First-principles data

formula; symmetry; case; theory; remark; result
layer-ordered wurtzite ZnO with Mg on 25% of cation sites, all in every second (0001) cation layer; -; stress-free, Zn36Mg12O48 cell, single domain; r2SCAN+rVV10; -; "clamped-ion piezoelectric stress constant e33 -0.53 C m⁻²; internal-strain part of the piezoelectric stress constant e33 1.94 C m⁻²; unrelaxed-ion elastic constant C33 298 GPa"
gas-phase ion-pair formation e⁻ + CrO2Me2 → Cr(O)Me2⁺ + O⁻ + e⁻; -; -; B2GP-PLYP-D3(BJ)//ωB97X-D3(BJ); "not checked against measurements; the double hybrid and the other functionals disagree; spin-contaminated"; thermochemical onset at 0 K 13.55 eV
reaction NiCp2* + H* → Ni(Cp)* + CpH* on Si-terminated NiSi2(111); -; -; harmonic transition-state theory on optB88-vdW//rev-vdW-DF2; "the same calculation in rev-vdW-DF2 missed its lab check on barriers; the path may rise further; only an estimate, as no saddle converged"; "log10 of the forward rate coefficient in s⁻¹ per surface site at 200 °C, for unit coverages of the reactants 6.8; log10 of the forward rate coefficient in s⁻¹ per surface site at 300 °C, for unit coverages of the reactants 8.0; log10 of the forward rate coefficient in s⁻¹ per surface site at 400 °C, for unit coverages of the reactants 8.8; log10 of the reverse reaction rate per site in s⁻¹ at unit coverages and 300 °C -9.5"
Au substituting for Si at the Σ7 (321)[-111] symmetric tilt grain boundary in diamond-cubic Si; -; substituting for Si 2.2 Å from the boundary plane, charge 0, one solute atom per 1.66 nm²; r2SCAN meta-GGA; not checked against measurements; segregation energy relative to a substitutional site in bulk Si (negative = favorable segregation) -0.82 eV
amorphous oxide with a metal composition of In:Ga:Zn = 3:1:2; -; O atom (bonded to 1 In and 2 Ga at 1.86 to 2.11 Å), defect-free, quenched sample 1; LAK on r2SCAN geometries; "such values missed their lab check; a learned potential made the glass"; C_Q (e²qQ/h) of ¹⁷O 5.06 MHz
dissociation of adsorbed CH3CH2CH3 into CH3CHCH3* and H* on Si-terminated C54 TiSi2(111); -; -; optB88-vdW//rev-vdW-DF2; the same calculation in rev-vdW-DF2 missed its lab check; "forward barrier Ea,fwd, referenced to the adsorbed reactant 1.52 eV; apparent activation energy relative to the gas-phase reactant 1.15 eV"
GaN (wurtzite), In content 8.33% of cation sites; -; (0001) film at +2% biaxial strain, one quasi-random Ga44In4N48 cell, single domain; r2SCAN meta-GGA; not checked against measurements; "elastic modulus C11 311 GPa; elastic modulus C12 101 GPa; elastic modulus C13 87 GPa; elastic modulus C33 338 GPa; elastic modulus C44 95 GPa"
O-vacancy defect in an a-In-Zn-O film composition of In:Zn = 1:5 (atomic); -; 150-atom sample no. 5, Fermi level at the conduction band minimum, against ½O2; DD-PBE0; "a learned potential made the glass; not checked against measurements"; "min. E_f over sites (charge state +2) 2.76 eV; min. E_f over sites (charge state 0) 2.27 eV"
hydroxylated α-Al2O3(0001), with 15.3 bridging OH per nm²; -; reaction O-H* + HfI4 → O-HfI3* + HI (first ligand exchange), 1.37 nm² cell; r2SCAN+rVV10; "this method missed its lab check on barriers; a lower path may exist"; "ΔETS with reactants at infinite separation as reference -1.11 eV; reverse reaction barrier relative to the adsorbed product state 0.81 eV"
InGaZnO4 (IGZO); P2/m; Al_{Ga}-Al_{Zn}, Ga and Zn ordered in rows, charge +1, atom: Al with 5 O at 1.79 to 2.22 Å, part of the defect; r2SCAN meta-GGA; -; ground-state q_Bader(Al) 2.50 e
gaseous Ta(NMe2)2⁺; -; singlet, cation of: bis(dimethylamido)tantalum; B2GP-PLYP-D3(BJ)//ωB97X-D3(BJ); a ground state's spin is unsure; triplet energy relative to the singlet (without ZPE) 0.01 eV
gas-phase ion-pair dissociation e⁻ + WF2Cl → WFCl⁺ + F⁻ + e⁻; -; -; r2SCAN-D4//ωB97X-D3(BJ); not checked against measurements; thermochemical onset at 0 K 10.52 eV
MFM capacitor at 0 V (ferroelectric: tetragonal P4mm PbTiO3 (001), both electrodes: Pt (001)); -; 17 cation planes thick, ending in TiO2, fcc Pt strained to fit the film, abrupt single-domain model; LDA on r2SCAN+rVV10 geometries; "the same calculation in HSE06 missed its lab check; a band edge may be pinned at the Fermi level"; "electron Schottky barrier height with polarization pointing away from the interface 0.59 eV; electron barrier height for polarization directed toward the interface 0.11 eV; hole barrier height for polarization directed away from the interface 1.02 eV; hole Schottky barrier height with polarization pointing toward the interface 1.51 eV"
gaseous Y(EtCp)3; -; -; PBE0-D3(BJ); -; "r_min(Y–C), centre to ligand 2.646 Å; r_max(Y–C), central atom to ligand 2.713 Å; intrinsic atomic orbital charge on the central Y 1.24 e; QTAIM charge on the central Y 1.94 e"
alpha-quartz silicon dioxide; P3221; Cr_{Si}; DD-RSH-CAM; "the carriers may be the host's own; a charge may not be stable; this method missed its lab check"; maximum stable charge state, q_max 2 e
reaction Co(EtCp)2(g) → Co(s) + 5/3 cyclo[C(CHCH3)CHCHCHCH](g) + 7/6 C2H4(g); -; -; ωB97M-V with measured sublimation enthalpies; this method missed its lab check; ΔHr at 298 K 1.57 eV
gaseous RhF(CO)3; -; name: tricarbonylfluororhodium; ωB97M-V//ωB97X-D3(BJ); -; "Rh 4d contribution to the orbital from which the electron is removed in vertical ionisation 81 %; Rh 5s contribution to the orbital from which the electron is removed in vertical ionisation 12 %; r_rms of the orbital vacated on vertical ionisation 1.2 Å"
electron-induced loss of a singly charged sulfur cation from gas-phase PS2 leaving neutral PS and 2 free electrons; -; -; CCSD(T)//ωB97X-D3(BJ); not checked against measurements; thermochemical onset at 0 K 13.32 eV
double-layer α-In2Se3 with an AbBcA lower layer (4-fold side down) and a BaCcB upper layer (4-fold side up); -; under a vertical pressure of 0.5 GPa, sites lettered from the bottom, anions in capitals; rev-vdW-DF2; "not checked against measurements; a layer's own planes slip at some shifts, so it may keep its form only by symmetry"; "potential step ΔV (upper minus lower vacuum) 37.9 mV; in-plane rigid-layer mode frequency 14.5 cm-1; rigid-layer compressional mode frequency 24.9 cm-1; avg. ESP at upper-layer atoms minus avg. ESP at lower-layer atoms 38.2 mV"
OH on Se's site in free-standing monolayer 1T-PtSe2; -; -; rev-vdW-DF2; "its spin or shape changed in this method; not checked against measurements"; formation energy when neutral (from O2 gas, H2 gas and solid Se) -0.52 eV
CF3COOH on the (0001) face of β-Si3N4 with surface densities of 6.0 nm⁻² F and 6.0 nm⁻² NH; -; coverage 0.67 per nm², intact; ωB97M-V//r2SCAN+rVV10; not checked against measurements; adsorption energy, negative when adsorption is favourable -0.63 eV
Cu2O(100) surface bearing 5.6 bridging OH groups per nm², representing the native oxide of copper; -; "reaction Ta(NMe2)5 → Ta(NMe2)4* + NMe2* (with further changes of bonds; Ta(NMe2)5 = pentakis(dimethylamido)tantalum), 1.43 nm² cell"; r2SCAN+rVV10; the saddle may be that of another motion; "Ta–O separation at the saddle point for the bond that forms 2.05 Å; N–Cu separation at the saddle point for the bond that forms 1.87 Å; Ta–N separation at the saddle point for the bond that breaks 3.30 Å; lower bound on the imaginary frequency along the reaction coordinate at the transition state 28 cm-1"
gaseous RuCl3Br⁻; -; quartet, anion of: bromotrichlororuthenium; ωB97X-D3(BJ); -; "stockholder (Hirshfeld) charge on Ru 0.36 e; Hirshfeld atomic charge of each Cl -0.34 e; stockholder (Hirshfeld) charge on Br -0.34 e; Hirshfeld spin on Ru 2.45; Hirshfeld spin population ρ_spin of each Cl 0.14; Hirshfeld spin on Br 0.12"
solid W(C10H16Si)(CO)3 (C10H16Si has SMILES Cc1ccc([Si](C)(C)C)cc1); -; molecular crystal, space group P21/c, 4 formula units per primitive cell, hypothetical packing copied from the Cr analogue; r2SCAN+rVV10//rev-vdW-DF2; the same calculation in rev-vdW-DF2 missed its lab check on differences between like compounds; "energy of sublimation in the static-lattice approximation 133.0 kJ mol⁻¹; subl. enthalpy (298 K, ΔE_static − 2RT approximation) 128.1 kJ mol⁻¹"
4H-silicon carbide; P63mc; C_{i}, 4H polytype, charge -2, on the C site with 4 Si at 1.89 Å, atom: C with 1 C at 1.47 Å and 4 Si at 1.70 to 2.24 Å, part of the defect; r2SCAN ΔSCF; such values missed their lab check; "C 1s core-level binding energy shift relative to the average over C sites in the perfect crystal -2.61 eV; initial-state C 1s binding-energy shift with respect to the C site average in the pristine crystal -2.31 eV; final-state term of the C 1s CLS (referenced to the mean of all C sites in the defect-free bulk) -0.30 eV"
bare m-HfO2(001) + 8.5 HBr(ads)/nm² in a rearranged geometry; -; removal of one surface atom as H2O(g), 1.05 nm² cell; RPBE//r2SCAN+rVV10; "not checked against measurements; a rebuilt layer, which a real surface needn't reach; an upper bound"; energy required for removal at the least strongly held site found, any ligands being taken from the surface 0.82 eV
the gas-phase ion-pair formation e⁻ + acnac → CH3C(O)CHC(CH3)N⁺ (rearranged) + CH3⁻ + e⁻; -; parent molecule: the neutral radical of the 4-methylamino-3-penten-2-onato ligand; r2SCAN-D4//ωB97X-D3(BJ); not checked against measurements; thermochemical onset at 0 K 8.70 eV
free-standing (110) slab of monoclinic (P21/c) Hf0.5Zr0.5O2 with 8 cation layers; -; Hf and Zr in alternate planes, with 2 H2O taken up on each face per 38 Å² cell; r2SCAN+rVV10; not checked against measurements; "layer-averaged cation Bader charge (cation layer 1 from the surface, mean of top and bottom) 2.65 e; layer-averaged cation Bader charge (cation layer 2 from the surface, mean of top and bottom) 2.67 e; layer-averaged cation Bader charge (cation layer 3 from the surface, mean of top and bottom) 2.66 e; layer-averaged cation Bader charge (cation layer 4 from the surface, mean of top and bottom) 2.66 e"
oxygen-deficient Hf0.75Zr0.25O2 in the antipolar Pbca phase, with 1.56% of oxygen sites empty and no charge compensation; -; stress-free, one quasi-random Hf24Zr8O63 cell; HSE06 on r2SCAN+rVV10 geometries; not checked against measurements; "ΔE_HOMO relative to the polar Pca2_1 phase, aligned at the anions -0.08 eV; E_CBM − E_CBM(polar Pca21 phase), aligned at the anions 0.00 eV"
gas-phase protolysis Ru(EtCp)2 + CH3OH → Ru(CH3O)(EtCp) + EtCpH; -; EtCpH: 1-ethylcyclopentadiene; transition-state theory with Eckart tunneling on ωB97M-V//ωB97X-D3(BJ); this method missed its lab check on rates; "log₁₀ of the rate coefficient in cm³ molecule⁻¹ s⁻¹ at 100 °C in the high-pressure limit -43.3; log₁₀ of the rate coefficient in cm³ molecule⁻¹ s⁻¹ at 200 °C in the high-pressure limit -36.5; log₁₀ of the rate coefficient in cm³ molecule⁻¹ s⁻¹ at 300 °C in the high-pressure limit -32.6; log₁₀ of the rate coefficient in cm³ molecule⁻¹ s⁻¹ at 400 °C in the high-pressure limit -29.8"
hydroxylated m-ZrO2(-111) with 4.5 × 10¹⁴ bridging OH/cm²; -; "tricarbonyl(trimethylenemethane)ruthenium adsorbed on a full inhibitor layer of (dimethylamino)trimethylsilane (bound by SiMe3(NMe2) + H* → SiC3H9* + C2H7N; 3.0 per nm²), 1.33 nm² cell"; rev-vdW-DF2//r2SCAN+rVV10; not checked against measurements; adsorption energy of the intact molecule, negative when bound -0.39 eV
clean (100) surface of TiN; -; "reaction Ru(chd)(CO)3 → Ru(chd)(CO)2* + CO* (Ru(chd)(CO)3 = tricarbonyl(1,3-cyclohexadiene)ruthenium) at a full inhibitor layer of acetylacetone (enol) (bound by Hacac → C5H7O2* + ½ H2; 3.4 per nm²), 1.78 nm² cell"; optB88-vdW//r2SCAN+rVV10; "not checked against measurements; from a constrained structure, not a true saddle; its electronic state is in doubt"; barrier height measured from the adsorbed state 3.37 eV